DFT results

The etch step (*O)3Si(OH) + COF2(g) → (*O)3SiF + COF(OH)(g) (COF2 replacing OH) on silanol-terminated alpha-cristobalite SiO2 (101) surface, 4.9 OH nm⁻², all single silanols (1.63 nm² cell) was studied in rev-vdW-DF2//r2SCAN+rVV10 (remark: r2SCAN+rVV10 missed its lab check on barriers), where its activation barrier (from the adsorbed state) equals 1.07 eV, its transition-state energy (relative to the separated reactants) equals 0.71 eV and its reverse barrier (from the adsorbed products) equals 2.09 eV.
Within HSE06-D3(BJ)//r2SCAN+rVV10, the reaction PH3 → PH2* + H* on amorphous Al2O3 surface with an OH density of 7.2 nm⁻² (1.11 nm² cell) (remark: r2SCAN+rVV10 missed its lab check on barriers; includes a surface proton's move; one patch of a glass that a learned potential made; the slab has a lower form) is found to have an activation barrier (from the adsorbed state) of 2.44 eV.
Within rev-vdW-DF2//r2SCAN+rVV10, the etch step (*Ge)2(*GeF)GeF → (*Ge)2GeF2 + *Ge (F moving from its neighbour; once the site has reacted with 1 F2) on clean Ge(100)-p(2×2) with buckled dimers (1.28 nm² cell) (remark: r2SCAN+rVV10 missed its lab check on barriers) is found to have an activation barrier of 1.23 eV and a reverse barrier of 0.24 eV.
Within r2SCAN+rVV10, the reaction [C5H4N]* + Mo(PhEt)2 → [C5H4N]Mo(PhEt)* + PhEt (Mo(PhEt)2 = bis(ethylbenzene)molybdenum) at a full inhibitor layer of pyridine (bound by pyridine → C5H4N* + ½ H2; 4.7 per nm²) on pristine W(110) (1.48 nm² cell) (remark: not checked against measurements; from a constrained structure, not a true saddle) is found to have an activation barrier (from the adsorbed state) of 5.10 eV.
The etch step H2O2(g) → H2O (near the surface, with no covalent bond to it) + O (on its neighbour Ge and a further Si), with the surface's Ge-Si parted (the first reaction of H2O2 near the Si-Ge back bond of (*Ge)(*Si)(*SiH)SiH; Ge in place of one of the site's Si neighbours) on Si(100)-(2×1), with one H on each dimer atom (1.18 nm² cell) was studied in r2SCAN+rVV10 (remark: this method missed its lab check on barriers; another bond may react more easily), where its activation barrier (from the adsorbed state) equals 0.72 eV, its transition-state energy (relative to the separated reactants) equals 0.44 eV, its reverse barrier equals 4.65 eV and its overall barrier (largest rise from any state to a later one) equals 0.72 eV.
Within optB88-vdW//r2SCAN+rVV10, the reaction OH* + Hacac → acac* + H2O (Hacac = acetylacetone (enol)) on O-terminated TiN(111) with 1 ML O on the sites of the next N layer and H on 1/3 of the O atoms (0.93 nm² cell) (remark: r2SCAN+rVV10 missed its lab check on barriers; a higher saddle may lie on the way) is found to have an activation barrier (from the adsorbed state) of 2.98 eV and a transition-state energy (relative to the separated reactants) of 1.83 eV.
The reaction N-H* + Ru(EtCp)(NC4H4) → N-Ru(EtCp)* + pyrrole (Ru(EtCp)(NC4H4) = (ethylcyclopentadienyl)(pyrrolyl)ruthenium) on AlN(0001) surface terminated by NH2 on three quarters of the top Al and by NH3 on the remaining quarter (1.00 nm² cell) was studied in HSE06-D3(BJ)//r2SCAN+rVV10 (remark: r2SCAN+rVV10 missed its lab check on barriers; a higher saddle may lie on the way; other bonds change too; the polar slab has an unscreened field), where its activation barrier (from the adsorbed state) equals 2.35 eV and its transition-state energy (relative to the separated reactants) equals 1.51 eV.
Within HSE06-D3(BJ)//r2SCAN+rVV10, the reaction SiH3CH3(g) → SiH3* + CH3* (dissociative adsorption) at neighbouring atoms of two dimers in one row (bare Ge and bare Ge) on otherwise H-saturated Si(001)(2×1) (2.36 nm² cell) (remark: r2SCAN+rVV10 missed its lab check on barriers) is found to have an activation barrier (from the adsorbed state) of 1.12 eV, a transition-state energy (relative to the separated reactants) of 0.57 eV, a reverse barrier of 2.66 eV and an overall barrier (largest rise from any state to a later one) of 1.12 eV.
Within HSE06-D3(BJ)//r2SCAN+rVV10, the etch step (*N)2(*NH)SiH + HF(g) + H2O(g) → (*N)2(*NH)SiF + H2(g) + H2O(g) (HF replacing H, with H2O as the proton's relay) on β-Si3N4(0001) with 6.0 NH2 and 6.0 NH per nm² (1.50 nm² cell) (remark: r2SCAN+rVV10 missed its lab check on barriers; a higher saddle may lie on the way) is found to have an activation barrier (from the adsorbed state) of 2.11 eV, a transition-state energy (relative to the separated reactants) of 0.87 eV and a reverse barrier (from the adsorbed products) of 2.79 eV.
Within RPBE//r2SCAN+rVV10, the reaction PH3(g) → PH2* + H* (dissociative adsorption; PH2 goes to the Ga rest atom and H to the Ga adatom) at an adatom and the nearest rest atom (bare Ga and bare Ga) on clean GaN(0001) 2x2, Ga adatom model (1.05 nm² cell) (remark: r2SCAN+rVV10 missed its lab check on barriers) is found to have an activation barrier (from the adsorbed state) of 0.69 eV, a transition-state energy (relative to the separated reactants) of 0.24 eV and a reverse barrier of 1.05 eV.
Within rev-vdW-DF2//r2SCAN+rVV10, the etch step *IrF3 + *F → IrF4(g) (the Ir is an adatom, and takes F from the terrace) on Ir(111) with 3.9 F per nm² on its terrace (1.02 nm² cell) (remark: not checked against measurements; a higher saddle may lie on the way; a structure isn't fully relaxed) is found to have an activation barrier of 0.80 eV and a reverse barrier (from the adsorbed products) of 0.26 eV.
Within r2SCAN+rVV10, the etch step HF(g) → F (on 1 Hf) + H (on 1 O) (HF splitting its H-F bond, starting over Hf and O) on aminated monoclinic HfO2(001), with 3.8 bridging NH2 and 3.8 bridging OH per nm² (1.06 nm² cell) (remark: not checked against measurements; no saddle was found; the surface is metastable, as it has a lower form) is found to have an activation barrier (from the start of the path) of 0.00 eV.